Calculated properties

We ran HSE06+D3(BJ) on an O vacancy with added NH near the interface of amorphous HfO2 on monolayer WSe2 (2.0 Å into the amorphous HfO2 from interface 1) (remark: one site in one model; the defect moves or rebonds away from this site; includes a wider rearrangement of the stack; a lower structure may be missing; not checked against measurements) and found that its passivation reaction energy (negative if exothermic) exchanging atoms with N2 molecules and H2 molecules (Fermi level at mid-gap of monolayer WSe2) is -2.11 eV and its passivation reaction energy (negative if exothermic) from NH3, releasing H2 (Fermi level at mid-gap of monolayer WSe2) is -0.99 eV.

We ran hybrid DFT (HSE06) on a Si dangling bond with three N back-bonds and added NH2 near the Si3N4 interface on the polar faces of GaN (GaN(000-1)/a-Si3N4, N face, interface 2, distance 5.1 Å into a-Si3N4) (remark: one site in one model; the site was built around H, so may be tight; a lower structure may be missing; not checked against measurements) and found that its passivation ΔE referenced to molecular N2 and H2, midgap Fermi level of GaN, negative if exothermic is -2.70 eV and its passivation reaction energy (negative if exothermic) from NH3, releasing 1/2 H2, Fermi level at mid-gap of GaN is -1.59 eV.

When a Si dangling bond (backed by three O) with added NH2 near the interface of SiO2 on Si0.5Ge0.5(001) strained to Si (in the amorphous SiO2, 3.2 Å away from interface 2) is calculated with DFT (r2SCAN) (remark: one site in one model; the site was built around H, so may be tight; a lower structure may be missing; its depth differs with its charge; not checked against measurements), the passivation ΔE referenced to molecular N2 and H2, midgap Fermi level of Si0.5Ge0.5, negative if exothermic is -3.46 eV and the passivation reaction energy (negative if exothermic) from NH3, releasing 1/2 H2, Fermi level at mid-gap of Si0.5Ge0.5 is -2.47 eV.

We ran HISS on the Ge_2O≡Ge• dangling bond with added NH2, near the Al2O3/Ge(001) interface (0.8 Å deep in Ge, interface 1, top Al2O3/Ge(001) interface) (remark: one site in one model; the site was built around H, so may be tight; a lower structure may be missing; the passivant also bonds to other atoms; not checked against measurements) and found that its passivation energy relative to molecular N2 and H2, EF at Ge mid-gap, negative when exothermic is -2.10 eV and its energy change on passivation by NH3, giving off 1/2 H2, with the Fermi level at the centre of the germanium band gap (negative if energy is released) is -0.87 eV.